compound	space group	system	functional	result
VPd₅(100) surface	Cmmm	3.8 Å film	PBEsol	density of electronic states g(E) within roughly 0.2 eV on either side of the Fermi level 0.972 states/eV per atom; spin polarization near EF 18.96 %; highest spin magnetic moment among all atomic sites 0.451 μB
ordered In₀.₆Al₀.₄As₀.₂Sb₀.₈(100) surface	C2	5.0 Å film	HSE06	theoretical band gap 1.30 eV
Co5NiAg2	Cm	-	PBEsol	a 9.084 Å; b-axis length 2.587 Å; lattice constant c 8.756 Å
YRh₂Sn(101̄0) surface	P6₃/mmc	3.8 Å film	HSE06	density of electronic states g(E) within roughly 0.2 eV on either side of the Fermi level 0.598 states/eV per atom